Computed values

formula & system & theory & remark & result \\
\hline
amorphous InGaZnO4 (cooled at 3 K/ps) & O atom (bonded to 2 In and 1 Ga; 3.20 Å from the defect) at interstitial H (charge -1; as H on metal; nearest metals In at 1.8 Å, Ga at 2.7 Å, Zn at 2.9 Å, Ga at 2.9 Å and In at 2.9 Å) & HSE06 on r2SCAN geometries & such values missed their lab check; a learned potential made the glass; usually not the lowest form at this charge; includes a lasting rearrangement of the glass & quadrupole coupling C_Q of ¹⁷O 5.63 MHz \\
amorphous InGaZnO_x (In/Ga/Zn molar ratio 3/1/1) & O atom (bonded to 2 In, 1 Ga and 1 Zn; 2.59 Å from the defect) at an O vacancy holding one H (charge -1; as H on metal; the missing O was bonded to 3 In and 1 Ga; nearest metals Ga at 1.7 Å, In at 2.4 Å, In at 2.6 Å, In at 2.9 Å and In at 3.4 Å) & r2SCAN & such values missed their lab check; a learned potential made the glass; it may ionize in a larger cell; metals trap two of the electrons, and in HSE06 such forms are almost never as stable as charge +1; includes a lasting rearrangement of the glass & quadrupole coupling C_Q of ¹⁷O 2.16 MHz; field-gradient asymmetry η 0.44 \\
amorphous InGaZnO_x (In/Ga/Zn molar ratio 10/1/1) & O atom (bonded to 3 In and 1 Zn; 3.48 Å from the defect) at interstitial H (charge -1; as a hydroxyl; nearest metals In at 2.6 Å, In at 2.6 Å, In at 2.6 Å, In at 2.7 Å and In at 3.4 Å) & r2SCAN & such values missed their lab check; a learned potential made the glass; it may ionize in a larger cell; metals trap two of the electrons, and in HSE06 such forms are almost never as stable as charge +1 & quadrupole coupling C_Q of ¹⁷O 1.85 MHz; field-gradient asymmetry η 0.44 \\
amorphous In-Ga-O with In:Ga = 1:1 & O atom (bonded to 2 In and 1 Ga; 3.46 Å from the defect) at interstitial H (charge -1; as H on metal; nearest metals In at 1.7 Å, In at 2.0 Å, Ga at 3.2 Å, Ga at 3.5 Å and In at 3.5 Å) & LAK on r2SCAN geometries & such values missed their lab check; a learned potential made the glass; usually not the lowest form at this charge; includes a lasting rearrangement of the glass & quadrupole coupling C_Q of ¹⁷O 4.66 MHz \\
amorphous In-Zn-O with In:Zn = 1:5 & O atom (bonded to 1 In and 3 Zn at 1.91 to 2.25 Å), melt-quench model no. 1, without defects & HSE06 on r2SCAN geometries & such values missed their lab check; a learned potential made the glass & quadrupole coupling C_Q of ¹⁷O 2.72 MHz \\
amorphous InGaZnO_x (In/Ga/Zn molar ratio 4/1/1) & O atom (bonded to 2 In and 1 Ga at 1.90 to 2.07 Å), melt-quench model no. 3, without defects & r2SCAN with semicore states & such values missed their lab check; a learned potential made the glass & quadrupole coupling C_Q of ¹⁷O 4.89 MHz \\